Computed values

| Crystal | System | Method | Remark | Result |
|---|---|---|---|---|
| B substituting for Si at the Al(001)/Si(001) interface | areal density 0.42 × 10¹⁴ cm⁻² | r2SCAN | the contact is strongly strained; an idealized interface; this method failed its lab check | E$_{seg}$ (from bulk Si) -0.36 eV |
| Co substituting for Ti at the TiC(111)/4H-SiC(0001) interface | areal density 3.05 × 10¹⁴ cm⁻² | r2SCAN | a lone dopant may differ; an idealized interface; this method failed its lab check on Si and Ge | energy to transfer the dopant from the TiC interior to the interface -1.89 eV; Δφ$_{Bn}$, doped minus clean interface -0.26 eV |